First-principles data

Calculations on CsRb3As4O8 (space group Pm, no. 6) with r2SCAN meta-GGA (remark: doubtful) yield a harmonic mean of the directional hole effective masses of 3.487 m0.
Calculations on a 2D sheet of SnGeS4 (space group P2/m, no. 10) (number of layers: 1) with PBE+D3(BJ) yield a harmonic mean of the directional hole effective masses of 0.485 m0.
With DFT (PBE), we obtain for Ga3AlP4 (space group Amm2, no. 38) a harmonic mean of the directional hole effective masses of 0.244 m0.
With SCAN, we obtain for Na2TaNbO6 (space group R3, no. 146) (remark: doubtful) a harmonic mean of the directional hole effective masses of 4.330 m0.
With DFT (PBEsol), we obtain for MoSeTe (space group P-3m1) a harmonic mean of the directional hole effective masses of 1.131 m0.
Calculations on PZT 50/50 (space group P4/mmm, no. 123) with PBEsol+U yield a harmonic mean of the directional hole effective masses of 0.431 m0.
With DFT-LDA, we obtain for a sheet of MoSSe (space group Pm) (1 layer) (remark: doubtful) a harmonic mean of the directional hole effective masses of 0.645 m0.
With DFT (PBEsol), we obtain for Ca4OF6 (space group P4_2/nmc, no. 137) (remark: doubtful) a harmonic mean of the directional hole effective masses of 9.181 m0.
Calculations on Sn2Pt2S3Se5 (space group Pm, no. 6) with r2SCAN+rVV10 yield a harmonic mean of the directional hole effective masses of 0.441 m0.
Calculations on Al3InGa2As6 (space group P1, no. 1) with PBEsol+D3(BJ) yield a harmonic mean of the directional hole effective masses of 0.156 m0.
Calculations on Hf2SnSiO8 (space group I-4m2) with DFT (PBEsol) (remark: doubtful) yield a harmonic mean of the directional hole effective masses of 3.799 m0.
Calculations on GaAl4P5 (space group Imm2, no. 44) with revPBE+D3(BJ) yield a harmonic mean of the directional hole effective masses of 0.330 m0.
With DFT (PBEsol), we obtain for Ca4AsSbO (space group I4mm, no. 107) a harmonic mean of the directional hole effective masses of 0.293 m0, a G_H of 37.35 GPa, a Hill-averaged Young's modulus of 90.96 GPa, an elastic constant C11 of 116.6 GPa and an elastic constant C12 of 28.52 GPa.
With DFT (PBEsol), we obtain for ZnNi3TiSiO8 (space group R3m, no. 160) a harmonic mean of the directional hole effective masses of 1.555 m0, a G_H of 67.59 GPa, a Hill-averaged Young's modulus of 182.5 GPa, a maximum zone-centre phonon frequency ω_max of the modelled cell of 761.5 cm⁻¹, a largest atomic spin magnetic moment of 1.514 μ_B and a mixing energy relative to Ni4TiSiO8 and Zn4TiSiO8 in the F-43m structure of 0.793 meV/atom.
With DFT (PBEsol), we obtain for Cd2ZnTe3 (space group Cmc2_1, no. 36) a harmonic mean of the directional hole effective masses of 0.176 m0.
With DFT (PBE), we obtain for Ca3P2O8 (space group R-3m, no. 166) a harmonic mean of the directional hole effective masses of 2.123 m0.